First-principles data

At the r2SCAN level, a neutral Ge-on-Pt antisite (site 5 of 6) in Pt8Ge3Si5 [Cm] (32-atom cell) shows a density of states N(E) averaged over approximately E_F ± 0.4 eV of 0.270 states/eV per atom. According to PBEsol, Ca1 Ga1 Pt1 [#62] has a density of states N(E) averaged over approximately E_F ± 0.4 eV of 0.530 states/eV per atom. According to LDA, a neutral vacancy on the nickel sublattice (site 1 of 2) in Ga1 Ni6 Sn1 [#187] (periodic cell with 24 atoms) has a density of states N(E) averaged over approximately E_F ± 0.4 eV of 0.895 states/eV per atom. According to PBEsol, a germanium dopant on a silicon site (4-fold site) in Co1 Ni1 Si4 [#166] (doped with 6.25% germanium) has a density of states N(E) averaged over approximately E_F ± 0.4 eV of 0.207 states/eV per atom. According to rVV10, a neutral vacancy on the tin sublattice (site 2 of 2) in S10 Sn4 Ta1 [#164] (periodic cell with 45 atoms) has a density of states N(E) averaged over approximately E_F ± 0.4 eV of 0.432 states/eV per atom. According to WC, As2 Ni4 Zr1 [#136] has a density of states N(E) averaged over approximately E_F ± 0.4 eV of 0.725 states/eV per atom. According to WC, Ga3 O6 Ti1 [#146] has a density of states N(E) averaged over approximately E_F ± 0.4 eV of 0.323 states/eV per atom, a DOS spin polarization near E_F of 88.34 % and a highest spin magnetic moment among all atomic sites of 0.679 Bohr magnetons. According to rVV10, In3 Te4 [#166] has a density of states N(E) averaged over approximately E_F ± 0.4 eV of 0.331 states/eV per atom.